First-principles data

1. adsorbed HCN on Rh(111) with preadsorbed CN at 2.0 per nm², lateral cell area: 1.01 nm²: rev-vdW-DF2 nearest surface Rh distance from adsorbate C 2.01 Å, nearest surface Rh distance from adsorbate N 1.99 Å, internal C-H bond length of the adsorbate 1.10 Å, internal C-N bond length of the adsorbate 1.31 Å
2. CHOH/RhAl(110) with mixed Al/Rh termination: rev-vdW-DF2 nearest surface Rh distance from adsorbate C 1.95 Å, internal C-H bond length of the adsorbate 1.10 Å, internal C-O bond length of the adsorbate 1.32 Å, internal O-H bond length of the adsorbate 1.00 Å